When the reaction Si-H* + Hf(NEtMe)4 → Si-Hf(NEtMe)3* + HNEtMe (Hf(NEtMe)4 = tetrakis(ethylmethylamido)hafnium) on Si(110):H with one Si–H bond per top-layer atom (in-plane cell area 1.25 nm², pressure of the gas 10 Pa) is calculated with transition-state theory on ωB97M-V//r2SCAN+rVV10 (remark: r2SCAN+rVV10 missed its lab check on sticking probabilities; a higher saddle may lie on the way), the log10 of the reaction probability per collision (250 °C) is -8.4.

When the reaction MoCl5 → MoCl4* + Cl* at a full inhibitor layer of iodoethane (bound by EtI → C2H5* + I*; 2.6 per nm²), less one molecule per cell, on bare Mo(110) (1.54 nm² cell, gas at 10 Pa) is calculated with transition-state theory on rev-vdW-DF2//r2SCAN+rVV10 (remark: not checked against measurements; an upper limit; the inhibitors move aside, over an unknown barrier; with estimated vibrations), the log10 of the reaction probability per collision (400 °C) is 0.0.

When the reaction [C6H5N]H* + MoO2(acac)2 → [C6H5N]MoO2(acac)* + Hacac (MoO2(acac)2 = bis(acetylacetonato)dioxomolybdenum) at a full inhibitor layer of aniline (bound by aniline + OH* → C6H6N* + H2O; 4.5 per nm²) on non-crystalline Al2O3 with 7.2 surface OH groups per square nanometer (in-plane cell area 1.11 nm², pressure of the gas 10 Pa) is calculated with transition-state theory on rev-vdW-DF2//r2SCAN+rVV10 (remark: not checked against measurements; from a constrained structure, not a true saddle; one patch of a glass that a learned potential made; the slab has a lower form; with estimated vibrations), the log10 of the reaction probability per collision (250 °C) is -48.3.

When the reaction O-H* + HfCl4 → O-HfCl3* + HCl at a full inhibitor layer of butanethiol (bound by BuSH + NH2* → C4H9S* + NH3; 3.8 per nm²), less one molecule per cell, on aminated monoclinic HfO2(001), with 3.8 bridging NH2 and 3.8 bridging OH per nm² (1.06 nm² cell, gas at 10 Pa) is calculated with transition-state theory on ωB97M-V//r2SCAN+rVV10 (remark: not checked against measurements; no saddle was found; the products lie above the transition state; the slab has a lower form; with estimated vibrations), the log10 of the reaction probability per collision (250 °C) is 0.0.

We ran transition-state theory on r2SCAN+rVV10 on the reaction Mo(CO)6 → Mo(CO)5* + CO* at a full inhibitor layer of aniline (bound by aniline → C6H6N* + ½ H2; 2.7 per nm²), less one molecule per cell, on clean tungsten (110) surface (in-plane cell area 1.48 nm², pressure of the gas 10 Pa) (remark: not checked against measurements; an upper limit; with estimated vibrations) and found that its log10 of the reaction probability per collision (250 °C) is 0.0.

We ran transition-state theory on optB88-vdW//r2SCAN+rVV10 on the reaction AlH3(NMe3) → AlH3* + NMe3 (AlH3(NMe3) = trihydrido(trimethylamine)aluminium) at a full inhibitor layer of (dimethylamino)trimethylsilane (bound by SiMe3(NMe2) + H* → SiC3H9* + C2H7N; 0.7 per nm²) on SiOCH, modeled as methylated amorphous SiO2 with 2.8 Si-CH3 and 1.4 OH per nm² (in-plane cell area 1.45 nm², pressure of the gas 10 Pa) (remark: not checked against measurements; no saddle was found; one patch of a glass that a learned potential made; the products lie above the transition state; the slab may have a lower form; with estimated vibrations) and found that its log10 of the reaction probability per collision (250 °C) is -6.7.

We ran transition-state theory on optB88-vdW//r2SCAN+rVV10 on the reaction N-H* + Ru(EtCp)(NC4H4) → N-Ru(EtCp)* + pyrrole (Ru(EtCp)(NC4H4) = (ethylcyclopentadienyl)(pyrrolyl)ruthenium) on amorphous Si3N4 with surface densities of 4.3 NH2 and 4.3 NH per nm² (in-plane cell area 1.16 nm², pressure of the gas 10 Pa) (remark: r2SCAN+rVV10 missed its lab check on sticking probabilities; its edge-sharing tetrahedra may be unusually reactive; one patch of a glass that a learned potential made; the slab has a lower form) and found that its log10 of the reaction probability per collision (250 °C) is -6.4.

We ran transition-state theory on HSE06-D3(BJ)//r2SCAN+rVV10 on the reaction [C6H6N]* + MoCl5 → Cl* + [C6H6N]MoCl4 at a full inhibitor layer of aniline (bound by aniline + OH* → C6H6N* + H2O; 4.9 per nm²), less one molecule per cell, on OH-terminated wurtzite ZnO(0001) with a bridging hydroxyl density of 5.6 nm⁻² (in-plane cell area 1.44 nm², pressure of the gas 10 Pa) (remark: not checked against measurements; from a constrained structure, not a true saddle; the polar slab has an unscreened field; the reference layer relaxed to a lower form; with estimated vibrations) and found that its log10 of the reaction probability per collision (400 °C) is -6.0.

When the reaction C4H7O* + H2O → butanal + OH* at a full inhibitor layer of butanal (bound by butanal → C4H7O* + ½ H2; 5.6 per nm²) on TiN(100) (clean surface) (in-plane cell area 1.78 nm², pressure of the gas 10 Pa) is calculated with transition-state theory on rev-vdW-DF2//r2SCAN+rVV10 (remark: r2SCAN+rVV10 missed its lab check on layers' densities and losses), the log10 of the reaction probability per collision (250 °C) is -0.3.

We ran transition-state theory on rev-vdW-DF2//r2SCAN+rVV10 on the reaction MoOCl4 → MoOCl3* + Cl* on clean rhodium (111) surface (in-plane cell area 0.99 nm², pressure of the gas 10 Pa) (remark: this method missed its lab check on sticking probabilities; a lower, reacted state exists; an upper limit; its electronic state is in doubt; no saddle was found; r2SCAN+rVV10's magnetism here may be an artefact) and found that its log10 of the reaction probability per collision (250 °C) is 0.0.

When the reaction Ru(PhEt)* + H2 → Ru(H2)* + PhEt (with the co-reactant's H-H bond parted) on AlN(0001), with NH2 on three in four of the top Al atoms and NH3 on the rest, carrying the product of Ru(PhEt)(Et-chd) → Ru(PhEt)* + Et-chd (in-plane cell area 1.00 nm², pressure of the gas 10 Pa) is calculated with transition-state theory on r2SCAN+rVV10 (remark: not checked against measurements; a higher saddle may lie on the way; a lower path may exist; the polar slab has an unscreened field; the precursor's own reaction is doubtful), the log10 of the reaction probability per collision (250 °C) is -10.0.

We ran transition-state theory on rev-vdW-DF2//r2SCAN+rVV10 on the reaction Hf(NMe2)4 → Hf(NMe2)3* + NMe2* (Hf(NMe2)4 = tetrakis(dimethylamido)hafnium) on bare RuO2(110) (1.18 nm² cell, gas at 10 Pa) (remark: this method missed its lab check on sticking probabilities; an upper limit; its electronic state is in doubt; no saddle was found; r2SCAN+rVV10's magnetism here may be an artefact) and found that its log10 of the reaction probability per collision (250 °C) is 0.0.

When the reaction Ru(PhEt)* + H2 → Ru(H2)* + PhEt on amorphous MoO3 with 4.1 OH per nm² (a model of molybdenum's native oxide), carrying the product of Ru(PhEt)(Et-chd) → Ru(PhEt)* + Et-chd (1.46 nm² cell, gas at 10 Pa) is calculated with transition-state theory on optB88-vdW//r2SCAN+rVV10 (remark: not checked against measurements; a lower path may exist; from a constrained structure, not a true saddle; its electronic state is in doubt; one patch of a glass that a learned potential made; the precursor's own reaction is doubtful; with estimated vibrations), the log10 of the reaction probability per collision (250 °C) is -9.3.

We ran transition-state theory on rev-vdW-DF2//r2SCAN+rVV10 on the reaction Mo(CO)6 → MoC4O4* + CO* + CO* on bare WC(0001), ending in W (0.88 nm² cell, gas at 10 Pa) (remark: this method missed its lab check on sticking probabilities; a higher saddle may lie on the way; an upper limit; no saddle was found) and found that its log10 of the reaction probability per collision (250 °C) is 0.0.

We ran transition-state theory on r2SCAN+rVV10 on the reaction Hf(NMe2)4 → C8H23HfN4* + H* (by C-H scission, on the surface's metal atoms; Hf(NMe2)4 = tetrakis(dimethylamido)hafnium) at a full inhibitor layer of bis(dimethylamino)dimethylsilane (bound by SiMe2(NMe2)2 → SiC4H12N* + C2H6N*; 1.3 per nm²), less one molecule per cell, on bare cubic-phase TaN(100) with a distortion (in-plane cell area 1.54 nm², pressure of the gas 10 Pa) (remark: not checked against measurements; its electronic state is in doubt; the ideal slab's distortion is peculiar to this cell; with estimated vibrations) and found that its log10 of the reaction probability per collision (250 °C) is 0.0.

When the reaction [C6H5FN]* + HfCl4 → Cl* + [C6H5FN]HfCl3 at a full inhibitor layer of FC6H4NH2 (bound by FC6H4NH2 → C6H5NF* + ½ H2; 5.4 per nm²) on clean copper (111) surface (in-plane cell area 1.48 nm², pressure of the gas 10 Pa) is calculated with transition-state theory on r2SCAN+rVV10 (remark: not checked against measurements; a surface atom is drawn up, over an unknown barrier; no saddle was found; the products lie above the transition state; with estimated vibrations), the log10 of the reaction probability per collision (250 °C) is -20.2.

When the reaction [C2H3O2]* + Ru(cymene)(chd) → [C2H3O2]Ru(cymene)* + chd (Ru(cymene)(chd) = (1,3-cyclohexadiene)(p-cymene)ruthenium) at a full inhibitor layer of acetic acid (bound by AcOH → C2H3O2* + ½ H2; 7.6 per nm²) on clean ruthenium (0001) surface (in-plane cell area 1.57 nm², pressure of the gas 10 Pa) is calculated with transition-state theory on r2SCAN+rVV10 (remark: not checked against measurements; from a constrained structure, not a true saddle; the constraint may raise the top; with estimated vibrations), the log10 of the reaction probability per collision (250 °C) is -31.0.

We ran transition-state theory on HSE06-D3(BJ)//r2SCAN+rVV10 on the reaction O-H* + Hf(NMe2)4 → O-Hf(NMe2)3* + HNMe2 (Hf(NMe2)4 = tetrakis(dimethylamido)hafnium) on Si0.5Ge0.5(100) carrying OH on the Si and H on the Ge of each dimer, alternately on either side of the row (in-plane cell area 1.22 nm², pressure of the gas 10 Pa) (remark: r2SCAN+rVV10 missed its lab check on sticking probabilities; an upper limit; no saddle was found; one random arrangement of the alloy) and found that its log10 of the reaction probability per collision (250 °C) is 0.0.

We ran transition-state theory on r2SCAN+rVV10 on the reaction [C2H5O]* + MoCl5 → Cl* + [C2H5O]MoCl4 at a full inhibitor layer of ethanol (bound by EtOH + OH* → C2H5O* + H2O; 4.5 per nm²), less one molecule per cell, on hydroxylated m-ZrO2(-111) with 4.5 bridging OH/nm² (in-plane cell area 1.33 nm², pressure of the gas 10 Pa) (remark: not checked against measurements; no saddle was found; the products lie above the transition state; with estimated vibrations) and found that its log10 of the reaction probability per collision (400 °C) is 0.0.

When the reaction Ru(EtCp)2 → C14H17Ru* + H* (by C-H scission; Ru(EtCp)2 = bis(ethylcyclopentadienyl)ruthenium) at a full inhibitor layer of butanethiol (bound by BuSH → C4H9S* + ½ H2; 6.5 per nm²) on bare NiAl(110) (0.92 nm² cell, gas at 10 Pa) is calculated with transition-state theory on optB88-vdW//r2SCAN+rVV10 (remark: not checked against measurements; a surface atom is drawn up, over an unknown barrier; an inhibitor lifts off the surface, over an unknown barrier; from a constrained structure, not a true saddle; includes a rearrangement of the surface; its electronic state is in doubt; with estimated vibrations), the log10 of the reaction probability per collision (250 °C) is -25.1.